bare RuAl(110), Ti atom (in Cl3Ti; bonded to 3 Cl, and to Ru and 2 Al of the surface) of reacted TiCl4 (split into Cl3Ti (on Al and Ru) and Cl (on Al and Ru)), coverage 1.00 per nm²; r²SCAN on r²SCAN+rVV10 geometries (remark: other products may be lower); Bader charge of Ti (ground state): 1.58 e; Bader charge of Ti (with the core hole, counting its charge): 1.24 e; adsorbate's gain of Bader electrons with the core hole (which overstates the charge transfer): 1.21